First-principles data

Formula	System	Functional	Quadrupole coupling eQVzz/h of ⁷³Ge [MHz]	Net spin on the atom (in its Voronoi cell) [electrons]
argutite (GeO2)	Ge vacancy (V_Ge), charge -2, spin 1, about Ci symmetry, nucleus: Ge with 6 O at 1.85 to 1.90 Å, 1.9 Å from the atom with the most spin, mean of 2 alike	DD-PBE0 on HSE06 geometries	14.1	-0.008